Ti2Ir6B (No. 123) by r2SCAN meta-GGA -> ρ × λ (worst axis) 22.2 ×10⁻¹⁶ Ω m²
LaScMgSn2 (No. 119) by r2SCAN meta-GGA -> ρ × λ (worst axis) 43.7 ×10⁻¹⁶ Ω m²
HfTiAsP (P-6m2) by r2SCAN meta-GGA -> ρ × λ (worst axis) 45.8 ×10⁻¹⁶ Ω m²
La2SnO2 (No. 139) by r2SCAN meta-GGA -> ρ × λ (worst axis) 232 ×10⁻¹⁶ Ω m²
MnCr2VTe6 (R3) by r2SCAN+rVV10 -> ρ × λ (worst axis) 57.5 ×10⁻¹⁶ Ω m², transport spin polarization 59 %
YIr2Al10 (Cmcm) by r2SCAN meta-GGA -> ρ × λ (worst axis) 37.1 ×10⁻¹⁶ Ω m²
Mg5Pd6In (No. 71) by r2SCAN meta-GGA -> ρ × λ (worst axis) 11.9 ×10⁻¹⁶ Ω m²
Y2Pd5Au5 (No. 12) by r2SCAN meta-GGA -> ρ × λ (worst axis) 35.1 ×10⁻¹⁶ Ω m²
Fe3Co5 (Amm2) by r2SCAN meta-GGA -> ρ × λ (worst axis) 8.48 ×10⁻¹⁶ Ω m², transport spin polarization 69 %
ZrCo2Ni4 (I4/mmm) by r2SCAN meta-GGA -> ρ × λ (worst axis) 12.1 ×10⁻¹⁶ Ω m², transport spin polarization 20 %
NbSb (No. 63) by r2SCAN meta-GGA -> ρ × λ (worst axis) 29.7 ×10⁻¹⁶ Ω m²
SrAg2Ga3 (No. 63) by r2SCAN meta-GGA -> ρ × λ (worst axis) 55.5 ×10⁻¹⁶ Ω m²
V4GaAl4 (I4/mmm) by r2SCAN meta-GGA -> ρ × λ (worst axis) 30.0 ×10⁻¹⁶ Ω m²
DyNi2P2 (No. 139) by r2SCAN meta-GGA -> ρ × λ (worst axis) 17.1 ×10⁻¹⁶ Ω m²
Nb2GeB (No. 194) by r2SCAN meta-GGA -> ρ × λ (worst axis) 22.8 ×10⁻¹⁶ Ω m²
ScTi2Ir2 (No. 63) by r2SCAN meta-GGA -> ρ × λ (worst axis) 39.5 ×10⁻¹⁶ Ω m², transport spin polarization -10 %
Sc3Hf4TaN8 (No. 166) by r2SCAN meta-GGA -> ρ × λ (worst axis) 12.3 ×10⁻¹⁶ Ω m²
BaCa2LaCu (No. 123) by r2SCAN meta-GGA -> ρ × λ (worst axis) 32.9 ×10⁻¹⁶ Ω m²
Ir2TiAl (No. 139) by r2SCAN meta-GGA -> ρ × λ (worst axis) 220 ×10⁻¹⁶ Ω m²
Pd5Ag2Au4 (P-1) by r2SCAN meta-GGA -> ρ × λ (worst axis) 16.8 ×10⁻¹⁶ Ω m²
Ba12RhAu6 (No. 148) by r2SCAN meta-GGA -> ρ × λ (worst axis) 66.7 ×10⁻¹⁶ Ω m²
MgPd15Sb4 (No. 123) by r2SCAN meta-GGA -> ρ × λ (worst axis) 40.5 ×10⁻¹⁶ Ω m²
MnPt3Ga2 (No. 12) by r2SCAN meta-GGA -> ρ × λ (worst axis) 43.5 ×10⁻¹⁶ Ω m²
Au5Sn (Cmmm) by r2SCAN meta-GGA -> ρ × λ (worst axis) 13.8 ×10⁻¹⁶ Ω m²